Computed values

| Crystal | Case | Functional | Remark | Result |
|---|---|---|---|---|
| Ca-substituted GaAs (F-43m, 1.56% Ca occupancy on the Ga site, 3.4×10²⁰ cm⁻³) | periodically repeated neutral dopants, lattice constants fixed at the undoped r2SCAN values, no SOC | DFT (r2SCAN) | the same calculation in HSE06 missed its lab check | increase in the optical gap ΔEg,opt (undoped host, rigid bands, equal hole density) 0.284 eV; optical hole mass with EF shifted rigidly in the undoped host bands to give the same hole count 0.396 mₑ; unscreened plasma energy of the undoped host in the rigid-band approximation at the same hole concentration 1.09 eV |
| In2O3 (Ia-3) doped with hafnium to 4.8×10²⁰ cm⁻³ (1.56% of the indium sites) | periodic neutral impurity centers of point group 2, first coordination shell of 6 O, pristine r2SCAN lattice vectors, non-SOC calculation | DFT (r2SCAN) | the same calculation in HSE06 missed its lab check; another form is close in energy, and other methods may prefer it | optical bandgap increase with EF raised rigidly in the undoped host bands to give the same electron count 0.854 eV; electron effective mass from the plasma frequency (undoped host, rigid bands, same n) 0.329 mₑ; unscreened free-carrier plasma energy from rigid filling of the undoped host's conduction bands to the same electron concentration 1.41 eV |